DFT results

compound	case	theory	remark	isotropic Hf-177 hyperfine coupling of the atom with the most spin (charge state -1) [MHz]
vacant O site near the interface of orthorhombic-phase HfO2(100) on amorphous SiO2	at a depth of 4.5 Å inside the orthorhombic HfO2, measured from interface 2, with 3 Hf nearest neighbours	HSE06	one site in one model; this method missed its lab check	-30.2